Calculated properties

With AM05, we obtain for a freestanding sheet of ZrVP2Cl2 (remark: doubtful) a workfunction of 4.88 eV. With PET-OMat-S (machine-learned potential), we obtain for Al2PAs (R3m) (-3% biaxial strain in the (0001) plane) a strain-induced change in total energy of 21.71 meV per atom and an average in-plane normal stress (+ tensile, − compressive) of -5.467 GPa. Calculations on Li2Br3 (R-3c) with SevenNet-l3i5 (machine-learned potential) (remark: doubtful: it relaxed to a cell whose proportions differ from the given one's by over 8%) yield a volume per atom of 24.6 Å^3/atom. Calculations on BaSr2Sn3O9 (P4/mmm, #123) (-1.6% biaxial strain in the (001) plane) with PBEsol yield a lattice strain perpendicular to the (001) planes of 0.932 %. With SevenNet-l3i5+D3(BJ) (machine-learned potential), we obtain for LuGa2AlO6 (R3) an E_form of -2.64 eV per atom. Calculations on CuAu-ordered Ga0.5Al0.5N (P-4m2, #115) with LDA yield a directionally averaged hole effective mass (harmonic mean) of 0.520 m_e. Calculations on TiOTe (P3m1, #156) with PBEsol yield an electronic DOS in a window of about ±0.2 eV centered on the Fermi energy of 0.668 states/eV per atom and a Fermi velocity averaged over the Fermi surface of 1.984 10⁵ m/s. With PBE, we obtain for NbO2 (P42/mnm) (on the lattice of VO2) an electronic DOS in a window of about ±0.2 eV centered on the Fermi energy of 0.506 states/eV per atom.